Computed values

ZnMg3Cd2O6 [P1] | HSE (remark: without LO-TO splitting) | maximum zone-center phonon frequency (no LO-TO splitting): 553 1/cm
V2WMo [Fm-3m], at 3 GPa | DFT-LDA | density of states N(E) averaged over approximately EF ± 0.2 eV: 0.642 states/eV per atom | average Fermi velocity: 6.872 10⁵ m/s
Mg6ZnO7 [R-3m] | GGA-PBEsol | V/N: 9.4 Å³ per atom
PbBaF6 [R-3m], with the lattice vectors of BaMoF6 | WC (remark: without LO-TO splitting) | maximum zone-center phonon frequency (no LO-TO splitting): 529 1/cm
AlVO3 [R-3] | GGA-PBEsol | E_form: -2.66 eV per atom
GeFBr [Pmn2_1] | r²SCAN+rVV10 | V/N: 21.5 Å³ per atom
ZnHg3Te4 [Amm2], at a pressure of 2 GPa | DFT-LDA (remark: without LO-TO splitting) | maximum zone-center phonon frequency (no LO-TO splitting): 184 1/cm
ScAg2Ge [P4/mmm] | MS0 | calculated VBM–CBM gap: 0.00 eV
BaZrIr [P4/nmm] | optB88-vdW | V/N: 27.9 Å³ per atom
Al3PtLa2 [R-3m], at a pressure of 1 GPa | HSE | calculated VBM–CBM gap: 0.00 eV
Zr8Ni3Ge [P422], on the lattice of Zr8Si3Ge | DFT-LDA | density of states N(E) averaged over approximately EF ± 0.4 eV: 1.334 states/eV per atom
Y5B [R-3m] | GGA-PBEsol | unit-cell parameter a: 3.547 Å | lattice constant c: 45.12 Å | density ρ: 4.614 g/cc | mean distance to the closest neighbouring atom: 3.039 Å
PdNiZr4 [P4/mmm] | EAM (force field) | K0: 119 GPa
CaMgPtGaO6 [R3] | r²SCAN+D3(BJ)-ATM | E_form: -1.92 eV per atom
F [R-3m], at 6 GPa | BLYP+D3 | V/N: 11.3 Å³ per atom
AlGa3P2Sb2 [Pmm2] | r²SCAN+rVV10 | V/N: 24.1 Å³ per atom
In2ZnTi2Zr [I4/mmm] | r²SCAN+SOC | E_form: -0.28 eV per atom
PdCuIn2 [Fm-3m] | HSE12s | density of states N(E) averaged over approximately EF ± 0.2 eV: 0.174 states/eV per atom | average Fermi velocity: 15.77 10⁵ m/s
WMo3N2 [Pmm2] | r²SCAN | avg. distance from W to its 2 NNs: 2.128 Å
V2TaC3 [P-6m2] | SevenNet-l3i5 (machine-learned potential) (remark: without LO-TO splitting) | maximum zone-center phonon frequency (no LO-TO splitting): 761 1/cm
CrTi5 [P4/mmm] | GGA-PBEsol | calculated VBM–CBM gap: 0.00 eV
GaInS2 [Pmn2_1], uniaxially strained by -1.6% along [010] | r²SCAN | V/N: 23.1 Å³ per atom
AlGa3PSb3 [Amm2] | GGA-PBEsol | minimum optical phonon frequency ω_min at the Γ point (imaginary modes negative): 41.91 1/cm
Ba2N2H [C2/c], ε_biax = -2% in the (001) plane | r²SCAN | V/N: 20.3 Å³ per atom
Ba2SrPbPt2O6 [Cm], +0.8% biaxial strain in the (010) plane | SevenNet-l3i5 (machine-learned potential) | energy relative to the unstrained structure: 1.024 meV/atom | average in-plane stress (tensile positive): 1.205 GPa
delafossite CuGaO2 [R-3m], at 5 GPa | r²SCAN | minimum optical phonon frequency ω_min at the Γ point (imaginary modes negative): 132.0 1/cm | mean electronic dielectric constant ε∞: 5.523 | directionally averaged long-wavelength refractive index: 2.350 | optical birefringence (extraordinary minus ordinary): -0.327
Cd3SSe2 [Cmc2_1] | r²SCAN | minimum optical phonon frequency ω_min at the Γ point (imaginary modes negative): 36.25 1/cm | orientation-averaged phonon thermal conductivity at 300 K: 7.280 W m⁻¹ K⁻¹ | directionally averaged lattice thermal conductivity at 300 K without isotope scattering: 7.463 W m⁻¹ K⁻¹
Al2CaTe4 [P4/nbm] | GGA-PBEsol | K0: 31 GPa
Zn2Li2RbCsO4 [C222], uniaxially strained by +1% along [001] | HSE | calculated direct gap Eg,dir: 4.076 eV
Ru4GeSi3 [R3], at a pressure of 4 GPa | HISS | calculated direct gap Eg,dir: 1.058 eV
GaAgV2 [P4/mmm] | MACE-MPA-0 (machine-learned potential) | minimum optical phonon frequency ω_min at the Γ point (imaginary modes negative): 113.5 1/cm
ZnInMg5 [P4/mmm] | r²SCAN+D3(BJ) | V/N: 21.6 Å³ per atom